Computed values

formula, symmetry, case, theory, remark, highest zone-center phonon [cm⁻¹]
rhombohedral HgZn3Se4, R3m, -, PBEsol, without LO-TO splitting, 231
cubic AgBC4N4 (silver tetracyanoborate), P-43m, "ε_[111] = +2.25%, uniaxial", r2SCAN, without LO-TO splitting, 2322